DFT results

| Compound | Symmetry | Case | Method | Remark | Result |
|---|---|---|---|---|---|
| Ti2AlC | P63/mmc | H at a vacancy trap on the Al sublattice, hydrogen absorbed from gaseous H2 at a site bordered by 3 Ti, counting the cost of creating the vacancy by moving one Al to its elemental phase | RPBE on rescaled r²SCAN geometries | not checked against measurements | E_sol (no ZPE) 2.00 eV; E_sol incl. r2SCAN ZPE 2.06 eV |
| half-monolayer (2×1) phase of O in triply coordinated sites on Mo(110) | - | Si atom (in C3H7Cl2Si; bonded to C and 2 Cl, and to O of the surface) of reacted Si(nPr)Cl3 (split into C3H7Cl2Si (on O) and Cl (on Mo)), coverage 0.89 × 10¹⁴ cm⁻² | r²SCAN ΔSCF on r²SCAN+rVV10 geometries | not checked against measurements; other products may be lower | core-level Si 2p3/2 binding-energy shift (relative to Si bonded to C and 3 Cl in gaseous Si(nPr)Cl3, after adding the adsorbate-free surface's work function) -1.20 eV; initial-state part of the Si 2p3/2 shift (relative to Si bonded to C and 3 Cl in gaseous Si(nPr)Cl3, after adding the adsorbate-free surface's work function) 0.50 eV; final-state (screening) part of the Si 2p3/2 shift (relative to Si bonded to C and 3 Cl in gaseous Si(nPr)Cl3, after adding the adsorbate-free surface's work function) -1.70 eV |
| clean Rh(111) surface | - | N atom (bonded to 2 H and C, and to Rh of the surface) of intact adsorbed MeNH2, coverage 1.01 × 10¹⁴ cm⁻² | RPBE ΔSCF on r²SCAN+rVV10 geometries | its lab check passed, but had no case like this | N 1s binding energy (referenced to the Fermi level, calibrated to one measured line) 399.90 eV |
| an isolated pair of neutral P and Zr atoms | - | lowest electronic state found, positive if the Zr end is positive | scalar-relativistic r²SCAN | - | μ at 0.2 Å separation -0.71 D; μ at 0.25 Å separation -1.50 D; μ at 0.3 Å separation -2.50 D; μ at 0.35 Å separation -3.10 D; μ at 0.4 Å separation -3.45 D; μ at 0.45 Å separation 2.17 D |
| low quartz (silica) | - | As_Si-Ge_Si, charge state +1 | r2SCAN | such values missed their lab check | initial-state O 1s core-level binding energy shift relative to the pristine crystal for an atom 2.9 Å from the defect center (higher value of 2 inequivalent site types at that distance) 2.46 eV; initial-state ΔEB(Si 2p), defective minus perfect crystal, for a single atom 3.5 Å from the defect centre (lower signed value of 2 site types there) 0.72 eV; initial-state Si 2p core-level binding energy shift relative to the pristine crystal for an atom 3.5 Å from the defect center (higher value of 2 inequivalent site types at that distance) 1.22 eV; initial-state Si 2p BE shift vs. pristine bulk (one atom, 3.8 Å from defect center) 0.71 eV; initial-state Si 2p BE shift vs. pristine bulk (one atom, 3.9 Å from defect center) 1.20 eV; initial-state Si 2p BE shift vs. pristine bulk (one atom, 4.2 Å from defect center) 1.20 eV |
| monoclinic HfO2 | P21/c | Zr on Hf's site next to interstitial N, charge +3, C1 symmetry, local vibrational mode: the 2nd highest of 2 | r2SCAN | its lab check passed, but had no case like this; the structure may be metastable in r2SCAN; may lie within the host's longitudinal optical band | harmonic ¹⁴N → ¹⁵N isotope shift for the defect N atom -11.5 1/cm; harmonic isotopic shift on replacing ¹⁶O with ¹⁸O at a site 1.39 Å from the defect's N -8.3 1/cm |
| amorphous In2O3 (a-In2O3) | - | In atom (bonded to 6 O; 2.69 Å from the defect) at interstitial H (charge -1; as a hydroxyl; nearest metals In at 2.6 Å, In at 2.7 Å, In at 2.8 Å, In at 2.9 Å and In at 3.0 Å) | HSE06 on r²SCAN geometries | such values missed their lab check, which had only other elements; a learned potential made the glass; metals trap two of the electrons, and in HSE06 such forms are almost never as stable as charge +1; includes a lasting rearrangement of the glass | ¹¹⁵In nuclear quadrupole coupling constant (C_Q) 160 MHz |
| N-terminated rock-salt TaN(111) / L12 Al3Sc(111) junction | - | stack given from the bottom upwards, 13:4 matched surface cells, coherency strain up to 1.6%, azimuthal misorientation 14° between successive crystals' close-packed rows | LAK + Landauer transport | the same calculation in r2SCAN missed its lab check on sharp joins of pure metals; an idealized interface; a lower structure may exist | Sharvin-corrected specific resistance 4.02 fΩ m²; average electron reflection probability R from the lower TaN side 88.4 %; mean backscattering probability for electrons from the upper Al3Sc 64.9 %; conductance per area from the Landauer formula 0.1909 ×10¹⁵ S/m² |
| free-standing ZrO2 slab (parent phase: polar orthorhombic Pca21, orientation: (101), cation layers: 8) | - | polar axis [001], coverage of 2 H2O per 37 Å² on each face, with 1 H⁺ per 37 Å² shifted from the positive face to the negative face | r²SCAN+rVV10 | not checked against measurements | average net cation charge from Bader analysis in cation layer 1, counted from the face with positive bound charge 2.66 e; average net cation charge from Bader analysis in cation layer 2, counted from the face with positive bound charge 2.68 e; average net cation charge from Bader analysis in cation layer 3, counted from the face with positive bound charge 2.68 e; average net cation charge from Bader analysis in cation layer 4, counted from the face with positive bound charge 2.68 e; average net cation charge from Bader analysis in cation layer 5, counted from the face with positive bound charge 2.68 e; average net cation charge from Bader analysis in cation layer 6, counted from the face with positive bound charge 2.68 e |
| VCl3 + O⁺ + 2e⁻ channel in the electron ionization of gas-phase VOCl3 | - | - | r²SCAN-D4//ωB97X-D3(BJ) | not checked against measurements | thermodynamic energy threshold E_thr at 0 K 19.82 eV |
| amorphous InGaZnO4 with a low mass density of 5.24 g cm⁻³ | - | O atom (bonded to 1 In, 1 Ga and 1 Zn; 3.68 Å from the defect) at interstitial H (charge +1; as a hydroxyl; nearest metals Ga at 2.3 Å, Zn at 2.6 Å, In at 2.6 Å, Zn at 3.1 Å and Zn at 3.4 Å) | r2SCAN | such values missed their lab check; a learned potential made the glass | ¹⁷O NMR quadrupolar coupling parameter C_Q 4.68 MHz; quadrupole asymmetry parameter η 0.72 |
| beta-silicon nitride | P63/m | Al_Si-C_N, charge +1, spin 1/2, on the N site with 3 Si at a mean 1.73 Å, about C1 symmetry, nucleus: C with 1 N at 1.54 Å, 2 Si at 1.93 Å and 1 Al at 2.26 Å, part of the defect and with the most spin | DD-PBE0 on HSE06 geometries | - | A_iso(¹³C) 67.5 MHz; anisotropic ¹³C HFC A_aniso (A∥ = A_iso + 2A_aniso) 59.9 MHz; net unpaired spin inside the atomic Voronoi polyhedron 0.603 electrons |